Computed values

With detailed balance with unit sticking on optB88-vdW//rev-vdW-DF2, we obtain for Al(2,4-pentanedionato)(CH3)2 adsorbed on the (110) face of Mo (acac: acetylacetonate) (remark: the same calculation in rev-vdW-DF2 missed its lab check on binding energies; some starts fell apart, so it may be short-lived) a log₁₀ of the desorption rate coefficient in s⁻¹ at 200 °C of -10.7, a log₁₀ of the desorption rate coefficient in s⁻¹ at 300 °C of -5.2 and a log₁₀ of the desorption rate coefficient in s⁻¹ at 400 °C of -1.4.
With detailed balance with unit sticking on r2SCAN+rVV10//rev-vdW-DF2, we obtain for SiF2 adsorbed on the Si-terminated NbSi2(10-12) surface (remark: the same calculation in rev-vdW-DF2 missed its lab check on binding energies) a log₁₀ of the desorption rate coefficient in s⁻¹ at 200 °C of -5.5, a log₁₀ of the desorption rate coefficient in s⁻¹ at 300 °C of -1.7 and a log₁₀ of the desorption rate coefficient in s⁻¹ at 400 °C of 0.9.
With detailed balance with unit sticking on rev-vdW-DF2, we obtain for CH3NC(CH3)NCH2 adsorbed on Ru(10-11) (remark: this method missed its lab check on binding energies) a log₁₀ of the desorption rate coefficient in s⁻¹ at 200 °C of -21.3, a log₁₀ of the desorption rate coefficient in s⁻¹ at 300 °C of -14.3 and a log₁₀ of the desorption rate coefficient in s⁻¹ at 400 °C of -9.4.
Calculations on HN(CH3)2 adsorbed on Si-terminated MnP-type RhSi(011) (axes b < a < c) with detailed balance with unit sticking on rev-vdW-DF2 (remark: this method missed its lab check on binding energies) yield a log₁₀ of the desorption rate coefficient in s⁻¹ at 200 °C of 1.0, a log₁₀ of the desorption rate coefficient in s⁻¹ at 300 °C of 3.7 and a log₁₀ of the desorption rate coefficient in s⁻¹ at 400 °C of 5.6.